Calculated properties

compound & system & theory & remark & result \\
\hline
a free-standing (111) film of 5 cation layers cut from polar orthorhombic (Pca21) Hf0.5Zr0.5O2 & polar axis c, Hf and Zr in alternate planes, with 2 × (F⁻ added on the positive face and O replaced by F on the negative face) per 45 Å² cell & one-shot HSE06 on r2SCAN+rVV10 orbitals and geometries & not checked against measurements; the k-mesh can miss a band edge & depth of the conduction band minimum below the vacuum level of the positive polar face 1.84 eV \\
unsupported (001) slab of rutile TiO2 (space group P42/mnm) containing 10 cation layers & 2×2 supercell, 4 HF adsorbed on each surface per 84 Å² cell & one-shot HSE06 on r2SCAN+rVV10 orbitals and geometries & not checked against measurements; sensitive to the arrangement of H; one-shot gaps come out too wide in this compound; the k-mesh can miss a band edge & electron affinity E_vac − EC (avg. of both sides) 4.24 eV; calculated Eg (counting any surface states) 4.1 eV \\